First-principles data

[r2SCAN] TlCd8Rh15O32 in R-3m: E_form = -1.0 eV atom⁻¹
[r2SCAN] UGeTe in No. 11: E_form = -0.7 eV atom⁻¹
[r2SCAN] SrAu2O2 in I41/amd: E_form = -1.2 eV atom⁻¹
[r2SCAN+rVV10] Nb4Hg2C3 in No. 164: E_form = -0.5 eV atom⁻¹
[r2SCAN] Mg3TeO6 in R3: E_form = -2.4 eV atom⁻¹
[r2SCAN+rVV10] CsPd3Pb5 in No. 191: E_form = -0.2 eV atom⁻¹
[PBE] gamma-Nb4N3: E_form = -1.0 eV atom⁻¹
[PBE] BaPb in Cmcm: E_form = -0.6 eV atom⁻¹; vs experimental value: formation enthalpy = -150 kJ/mol
[r2SCAN] HoNiAl4 in No. 63: E_form = -0.6 eV atom⁻¹
[r2SCAN] Cu2Al4Te7 in No. 5: E_form = -0.5 eV atom⁻¹
[r2SCAN] PbErBiO4 in No. 84: E_form = -2.2 eV atom⁻¹
[r2SCAN] TaVO5 in No. 62: E_form = -2.8 eV atom⁻¹